First-principles data

Task: estimate the PBEsol result for tetragonal Fe2Ni9Pt (P4/mmm) (+3% biaxial strain in the (001) plane, other dimensions held).
Answer: mean NN distance 2.500 angstrom, shortest Ni–neighbor distance in the first coordination shell 2.479 angstrom and maximum first-shell bond length around nickel 2.597 angstrom

Task: estimate the PBE result for orthorhombic Co2FeMnNi4 (Pmm2) (+1% biaxial strain in the (010) plane, other dimensions held).
Answer: mean NN distance 2.505 angstrom, shortest Fe–neighbor distance in the first coordination shell 2.478 angstrom and maximum first-shell bond length around iron 2.529 angstrom

Task: estimate the rev-vdW-DF2 result for trigonal MoS3SeTi (P3m1) (+1.5% biaxial strain in the (0001) plane, other dimensions held).
Answer: mean NN distance 2.455 angstrom, shortest Mo–neighbor distance in the first coordination shell 2.433 angstrom and maximum first-shell bond length around molybdenum 2.554 angstrom

Task: estimate the PBEsol result for TaGe2 (P6222) (+2.25% biaxial strain in the (0001) plane, other dimensions held).
Answer: mean NN distance 2.673 angstrom, shortest Ge–neighbor distance in the first coordination shell 2.668 angstrom and maximum first-shell bond length around germanium 2.937 angstrom

Q: What does PBEsol give for orthorhombic Cd2S2SeZn (Imm2) (-3.6% uniaxial strain along [010], other dimensions held)?
A: The mean NN distance is 2.381 angstrom, the shortest Zn–neighbor distance in the first coordination shell is 2.287 angstrom and the maximum first-shell bond length around zinc is 2.431 angstrom.

Task: estimate the PBE result for rhombohedral AlInO4Zn (R3m) (+2% biaxial strain in the (0001) plane, other dimensions held).
Answer: mean NN distance 1.989 angstrom, shortest Al–neighbor distance in the first coordination shell 1.899 angstrom and maximum first-shell bond length around aluminum 1.940 angstrom

Task: estimate the PBE result for α-zirconium monosilicide (Pnma) (+1.5% biaxial strain in the (010) plane, other dimensions held).
Answer: mean NN distance 2.629 angstrom, shortest Si–neighbor distance in the first coordination shell 2.495 angstrom and maximum first-shell bond length around silicon 2.978 angstrom

Task: estimate the PBEsol result for hexagonal HSeY (P-6m2) (+2.4% uniaxial strain along [11-20], other dimensions held).
Answer: mean NN distance 2.431 angstrom, shortest H–neighbor distance in the first coordination shell 2.195 angstrom and maximum first-shell bond length around hydrogen 2.224 angstrom

Q: What does PBEsol give for rhombohedral O6SiSnZn2 (R3) (+2.4% biaxial strain in the (0001) plane, other dimensions held)?
A: The mean NN distance is 1.897 angstrom, the shortest Zn–neighbor distance in the first coordination shell is 1.980 angstrom and the maximum first-shell bond length around zinc is 2.267 angstrom.

Q: What does rev-vdW-DF2 give for trigonal Ge2SbScTe5 (P3m1) (+1% biaxial strain in the (0001) plane, other dimensions held)?
A: The mean NN distance is 2.945 angstrom, the shortest Ge–neighbor distance in the first coordination shell is 2.922 angstrom and the maximum first-shell bond length around germanium is 3.119 angstrom.

Q: What does PBE give for trigonal As2CaZn2 (P-3m1) (on the lattice of SrZn2As2)?
A: The mean NN distance is 2.689 angstrom and the ⟨d⟩ from the Ca site to its 6 NNs is 3.123 angstrom.

Q: What does PBE give for AuIn4 (Ccce) (+1.5% biaxial strain in the (001) plane, other dimensions held)?
A: The mean NN distance is 2.924 angstrom, the shortest Au–neighbor distance in the first coordination shell is 2.924 angstrom and the maximum first-shell bond length around gold is 2.927 angstrom.

Task: estimate the PBE+D3(BJ) result for trigonal Pt2S7SeSn2 (P3m1) (-2.25% biaxial strain in the (0001) plane, other dimensions held).
Answer: mean NN distance 2.476 angstrom, shortest Sn–neighbor distance in the first coordination shell 2.548 angstrom and maximum first-shell bond length around tin 2.650 angstrom

Task: estimate the r2SCAN result for monoclinic Hf2MoN4W (C2/m) (+2.4% uniaxial strain along [010], other dimensions held).
Answer: mean NN distance 2.232 angstrom, shortest N–neighbor distance in the first coordination shell 2.220 angstrom and maximum first-shell bond length around nitrogen 2.272 angstrom

Q: What does LDA give for a freestanding sheet of S2Se2SnTi (on the lattice of HfSnS2Se2)?
A: The mean NN distance is 2.495 angstrom, the z_max − z_min of the atomic positions is 3.080 angstrom and the ⟨d⟩ from the Ti site to its 6 NNs is 2.517 angstrom.

Task: estimate the PBE result for rhombohedral Al2N7Sc5 (R-3m) (+2% uniaxial strain along [0001], other dimensions held).
Answer: mean NN distance 2.201 angstrom, shortest Sc–neighbor distance in the first coordination shell 2.247 angstrom and maximum first-shell bond length around scandium 2.248 angstrom

Q: What does r2SCAN give for monoclinic AlAsGaP (Cm) (+3% uniaxial strain along [100], other dimensions held)?
A: The mean NN distance is 2.410 angstrom, the shortest Ga–neighbor distance in the first coordination shell is 2.402 angstrom and the maximum first-shell bond length around gallium is 2.475 angstrom.

Q: What does LDA give for tetragonal GaIn2P3 (I-4m2) (on the lattice of In2GaAs3)?
A: The mean NN distance is 2.532 angstrom and the ⟨d⟩ from the P site to its 4 NNs is 2.555 angstrom.

Q: What does PBE+D3(BJ) give for trigonal Mo3ReS5Se3 (P3m1) (+1.6% biaxial strain in the (0001) plane, other dimensions held)?
A: The mean NN distance is 2.449 angstrom, the shortest Re–neighbor distance in the first coordination shell is 2.390 angstrom and the maximum first-shell bond length around rhenium is 2.390 angstrom.

Task: estimate the PBE result for orthorhombic ordered Ta0.5Nb0.5P (Imm2) (+2.4% biaxial strain in the (010) plane, other dimensions held).
Answer: mean NN distance 2.576 angstrom, shortest Ta–neighbor distance in the first coordination shell 2.570 angstrom and maximum first-shell bond length around tantalum 2.581 angstrom

Q: What does PBEsol give for rhombohedral Al2GaInSe6 (R3) (+3.38% shear strain between [0001] and [1-100])?
A: The mean NN distance is 2.537 angstrom, the shortest Al–neighbor distance in the first coordination shell is 2.510 angstrom and the maximum first-shell bond length around aluminum is 2.663 angstrom.

Task: estimate the PBEsol result for a freestanding sheet of zirconium(IV) sulfide (+4.8% uniaxial strain in its plane, at right angles to a shortest lattice vector, other dimensions held).
Answer: mean NN distance 2.556 angstrom, z_max − z_min of the atomic positions 2.814 angstrom, shortest S–neighbor distance in the first coordination shell 2.556 angstrom and maximum first-shell bond length around sulfur 2.593 angstrom

Task: estimate the r2SCAN+D3(BJ) result for WSnS4 (P-6m2) (on the lattice of WReS4).
Answer: mean NN distance 2.445 angstrom and ⟨d⟩ from the Sn site to its 6 NNs 2.481 angstrom

Q: What does PBEsol give for BiAlO3 (R3m) (+1.5% biaxial strain in the (0001) plane, other dimensions held)?
A: The mean NN distance is 1.955 angstrom, the shortest Bi–neighbor distance in the first coordination shell is 2.261 angstrom and the maximum first-shell bond length around bismuth is 2.261 angstrom.

Q: What does r2SCAN give for orthorhombic IrO4Ru (Cmmm) (-2.4% biaxial strain in the (010) plane, other dimensions held)?
A: The mean NN distance is 1.920 angstrom and the maximum first-shell bond length around iridium is 1.957 angstrom.

Task: estimate the PBEsol result for tetragonal ordered Hf0.5Zr0.5Se2 (I-4m2) (+3% uniaxial strain along [001], other dimensions held).
Answer: mean NN distance 2.637 angstrom, shortest Zr–neighbor distance in the first coordination shell 2.642 angstrom and maximum first-shell bond length around zirconium 2.667 angstrom

Task: estimate the PBE result for tetragonal Ba2HfO6Zr (P4/mmm) (+4.5% uniaxial strain along [100], other dimensions held).
Answer: mean NN distance 2.298 angstrom, shortest O–neighbor distance in the first coordination shell 2.109 angstrom and maximum first-shell bond length around oxygen 2.170 angstrom

Q: What does PBEsol give for D8m pentatungsten trisilicide (+2% uniaxial strain along [001], other dimensions held)?
A: The mean NN distance is 2.528 angstrom, the shortest W–neighbor distance in the first coordination shell is 2.519 angstrom and the maximum first-shell bond length around tungsten is 3.242 angstrom.

Q: What does PBEsol give for cubic CaMn2O6Sr (Fm-3m) (on the lattice of SrCaTi2O6)?
A: The mean NN distance is 2.096 angstrom and the ⟨d⟩ from the Mn site to its 6 NNs is 1.935 angstrom.

Task: estimate the PBE result for monoclinic Hf2N5Ti2Zr (Cm) (+2.4% biaxial strain in the (010) plane, other dimensions held).
Answer: mean NN distance 2.224 angstrom, shortest N–neighbor distance in the first coordination shell 2.207 angstrom and maximum first-shell bond length around nitrogen 2.346 angstrom

Q: What does r2SCAN give for monoclinic Al2As5Ga2In (Cm) (+2% biaxial strain in the (001) plane, other dimensions held)?
A: The mean NN distance is 2.497 angstrom, the shortest Ga–neighbor distance in the first coordination shell is 2.469 angstrom and the maximum first-shell bond length around gallium is 2.514 angstrom.

Task: estimate the PBEsol result for 18R-zinc(II) sulfide (R3m) (+1% uniaxial strain along [0001], other dimensions held).
Answer: mean NN distance 2.327 angstrom, shortest Zn–neighbor distance in the first coordination shell 2.326 angstrom and maximum first-shell bond length around zinc 2.337 angstrom